According to r2SCAN+U, AcFeTeO6 [P-31c] has a ΔE_f of -2.22 eV/atom. According to r²SCAN, SnVSe2 [P63/mmc] has a ΔE_f of -0.63 eV/atom. At the r²SCAN level, TaNb2Zn [P4mm] shows a ΔE_f of -0.03 eV/atom. According to r²SCAN, Tb12Os5C15 [P-62m] has a ΔE_f of -0.49 eV/atom. According to r2SCAN+rVV10, SbN2Te2 [C2/m] has a ΔE_f of -0.01 eV/atom. At the r²SCAN level, CsCmW2O8 [C2/c] shows a ΔE_f of -2.70 eV/atom. At the r²SCAN level, TaNi4 [I4/m] shows a ΔE_f of -0.22 eV/atom. According to r2SCAN+rVV10, ordered AgI0.5Cl0.5 [I-42d] has a ΔE_f of -0.41 eV/atom. According to r2SCAN+rVV10, Na2AgYCl6 [R3] has a ΔE_f of -2.06 eV/atom. At the r²SCAN level, Sr2ZnAl4Si3 [P-4m2] shows a ΔE_f of -0.26 eV/atom. According to r²SCAN, CaMg2Ge2 [I4/mmm] has a ΔE_f of -0.47 eV/atom. At the r2SCAN+U level, LiNiInF6 [P42nm] shows a ΔE_f of -2.74 eV/atom.